Formula	Symmetry	System	Functional	Remark	Result
Al(N(CH3)2)(Me-amd) adsorbed on Al/Ir-terminated IrAl(110)	-	Me-amd: N,N'-dimethylacetamidinate	rev-vdW-DF2	this method missed its lab check	formation energy (reference phases: Al(s), CH4(g), NH3(g), H2(g)) 2.24 eV
t-HfO2 (110) slab in vacuum (P42/nmc, 6 cation layers)	-	indexed with a = 3.6 Å, b = 3.6 Å, c = 5.2 Å, clean slab biaxially strained by +3%, symmetry fixed	one-shot HSE06 on r²SCAN+rVV10 orbitals and geometries	not checked against measurements; keeps its phase only while its symmetry is held	γ_surf (mean of both faces, relative to the equally strained crystal) 2.08 J m⁻²; E − E_bulk(monoclinic P21/c, unstrained) 819.8 meV per cation
alpha-Al2O3	R-3c	H on O's site, charge -1, H relaxed off the site, like an interstitial beside a vacancy, no free-carrier scattering, 1e20 defects/cm³, 300 K, relaxation-time approximation	r²SCAN + T-matrix and Boltzmann transport	this method missed its lab check on dopants that give free carriers; the defect's scattering is probably a little low	phonon frequency at 50% thermal conductivity accumulation 4.5 THz; phonon mean free path at 50% cumulative thermal conductivity 43 nm
Si(100)-(2×1):Cl with Cl–Si–Si–Cl dimers	-	O atom (in C4H12HfO4; bonded to C and Hf; one of 2 alike) of reacted Hf(OMe)4 (turned into C4H12Cl2HfO4 (with Cl2 from the slab, on Si)), surface coverage 0.85 nm⁻²	r²SCAN+rVV10	other products may be lower	bonded O–C distance 1.40 angstrom; bonded O–Hf distance 1.91 angstrom; perpendicular height above the outermost heavy atom of the adsorbate-free substrate 2.0 angstrom
rearranged NH2/NH-terminated amorphous Si3N4 after replacement of 3.4 NH2/nm² with Cl	-	periodic surface cell, 1.16 nm² in area	RPBE//r²SCAN+rVV10	a rebuilt layer, which a real surface needn't reach; one patch of a glass that a learned potential made	surface-modification-induced change in vacuum level relative to the electrostatic potential at the slab center 1.23 eV
bare RuAl(110)	-	surface Ru atom (bonded to H, 6 Al and 4 Ru, and to Si of the adsorbate; 0.1 Å above the adsorbate-free surface's top heavy atom; one of 2 alike) beside reacted SiH4 (split into SiH2 (on Ru) and 2 × H (on Ru)), coverage 1.00 per nm²	r²SCAN+rVV10	other products may be lower	bonded Ru–H distance 1.77 angstrom; minimum Ru–Al bond length 2.59 angstrom; max. Ru-Al bond distance 2.66 angstrom; Ru-Ru bond length (min) 2.94 angstrom; largest bond length d(Ru–Ru) 3.05 angstrom; d(Ru–Si_ads) 2.40 angstrom
low-density a-InGaZnO4 (ρ = 4.75 g/cm³)	-	Zn atom (bonded to 3 O; to 4 O without the defect; 3.17 Å from the defect) at an O vacancy holding two H (charge +2; as one H on metal and a hydroxyl; the missing O was bonded to 1 In and 3 Zn; nearest metals Zn at 1.9 Å, In at 1.9 Å, Zn at 2.0 Å, Zn at 3.1 Å and Zn at 3.2 Å)	LAK on r²SCAN geometries	such values missed their lab check; a learned potential made the glass	⁶⁷Zn quadrupolar coupling constant C_Q 47.2 MHz
amorphous In-Ga-O with In:Ga = 1:1	-	O atom (bonded to 1 In and 2 Ga; to 2 In and 2 Ga without the defect; 3.88 Å from the defect) at interstitial H (charge -1; as a hydroxyl; nearest metals Ga at 2.4 Å, Ga at 2.5 Å, Ga at 2.5 Å, Ga at 2.8 Å and In at 2.9 Å)	r2SCAN	such values missed their lab check; a learned potential made the glass; it may ionize in a larger cell; metals trap two of the electrons, and in HSE06 such forms are almost never as stable as charge +1; includes a lasting rearrangement of the glass	¹⁷O quadrupole coupling C_Q (eQV_zz/h) 4.32 MHz; EFG asymmetry parameter η 0.72